RPBE on r²SCAN geometries gives Mn diffusion by exchange with a vacancy in TaN [P$\bar{6}$m2] (N-site species + V_N pair, chemical-potential range cut off by elemental precipitation or spontaneous vacancies, stability against other compounds not imposed) (remark: the same calculation in r2SCAN missed its lab check; diffusion in real samples may be far faster) a Ta-rich activation energy for diffusion via equilibrium vacancies of 5.09 eV and a N-rich activation energy for diffusion via equilibrium vacancies of 6.97 eV.

r²SCAN on HSE06 geometries predicts that Ir on In's site in bixbyite In2O3 [Ia-3] (charge +3, spin 3/2, on the In site with 6 O at a mean 2.18 Å, about S6 symmetry, nucleus: In with 6 O at 2.09 to 2.38 Å, 3.4 Å from the atom with the most spin, mean of 6 alike) (remark: the sign means little, as η is near 1) has a ¹¹⁵In nuclear quadrupole coupling constant of 194 MHz.

DFT (r2SCAN) gives a Cr interstitial defect (Cr$_\text{i}$) in GaAl$_3$P$_4$ [P$\bar{4}$3m] (alloy with an ordered atomic arrangement) (remark: a lower state may be missing) an unpaired-electron count n$_{unp}$ at a net charge of +2 of 4, an unpaired-electron count n$_{unp}$ at a net charge of +1 of 5, an unpaired-electron count n$_{unp}$ at a net charge of 0 of 4, an on-site magnetic moment of Cr in the +2 charge state, integrated over the PAW sphere of 3.09 μ_B, an on-site magnetic moment of Cr in the +1 charge state, integrated over the PAW sphere of 3.41 μ_B and an on-site magnetic moment of Cr in the 0 charge state, integrated over the PAW sphere of 3.22 μ_B.

DD-PBE0 on HSE06 geometries gives an oxygen divacancy (V$_\text{O}$–V$_\text{O}$) in zircon-type ZrSiO$_4$ (charge -3, spin 1/2, about C1 symmetry, nucleus: Zr with 6 O at 2.13 to 2.72 Å and 1 Zr at 3.09 Å, 3.09 Å from the atom with the most spin) (remark: not checked against measurements) a C$_Q$(⁹¹Zr) of -36.6 MHz.